## CsRb2Ir3S6 (space group Cm)
r2SCAN results
atomic volume: 21.7 Å³ per atom

## Pb4CdTe5 (space group I4/m)
PBEsol results
Hill shear modulus: 22.63 GPa
aggregate Young's modulus Y (VRH): 58.29 GPa
elastic constant C11: 97.82 GPa
elastic constant C12: 31.90 GPa
elastic constant C13: 9.62 GPa
elastic constant C33: 114.2 GPa

## InGa5As6 (space group P3m1)
MACE-MPA-0+D3(BJ) (machine-learned potential) results
atomic volume: 23.8 Å³ per atom

## Zr2ZnGa (space group P4/mmm)
PBEsol results
orientationally averaged ρλ figure of merit: 11.05 10⁻¹⁶ Ω m²
bulk resistivity × MFP, basal plane: 8.667 10⁻¹⁶ Ω m²
ρ0 × λ (∥ c): 24.54 10⁻¹⁶ Ω m²
isotropic Poisson ratio (VRH): 0.330
polycrystalline longitudinal elastic wave velocity vl: 4.844 km s⁻¹
polycrystalline shear wave velocity: 2.440 km s⁻¹

## lithium indium telluride (space group P-3m1), at 4 GPa
r2SCAN results
remark: without LO-TO splitting
top zone-centre optical mode: 282 cm⁻¹

## antiperovskite manganese copper nitride (space group Pm-3m)
r2SCAN+rVV10 results
remark: not the ground state
heat of formation: -0.38 eV atom⁻¹

## SrPtO3 (space group P63mc), on the lattice of SrNiO3
DD-PBE0 results
theoretical lowest direct band-gap energy E_dir: 2.477 eV

## NbMo (space group Pm-3m)
r2SCAN results
a-axis length: 3.220 Å
density ρ: 9.396 g/cm^3
⟨dNN⟩: 2.788 Å
shortest interatomic distance involving Mo: 2.788 Å

## ScGaF6 (space group Fm-3m)
PBEsol results
bulk modulus K: 107 GPa

## CdPbGeO4 (space group Pmc21), +1.6% biaxial strain in the (100) plane
HSE06 results
E_strain: 3.101 meV per atom
mean in-plane stress σ∥ (positive = tensile): 2.183 GPa

## lanthanum aluminate (space group Imma)
r2SCAN results
remark: without LO-TO splitting
top zone-centre optical mode: 767 cm⁻¹

## InGa3VSb5 (space group R3m)
PET-OMat-S (machine-learned potential) results
Hill shear modulus: 16.80 GPa
aggregate Young's modulus Y (VRH): 44.55 GPa
elastic constant C11: 69.06 GPa
elastic constant C12: 28.89 GPa
elastic constant C13: 29.06 GPa
elastic constant C33: 72.14 GPa

## BTaO4 (space group F-43m)
PBEsol results
static dielectric constant: 4.8

## Ir2SbAsSe2 (space group P21), -1.5% uniaxial strain along [001]
r2SCAN0 results
theoretical band gap: 2.57 eV

## Tl2O2ClBr (space group Pmm2)
rVV10 results
theoretical band gap: 0.39 eV

## CsAg2I3 (space group Immm)
MS1 results
electron effective mass m*: 0.28 m_0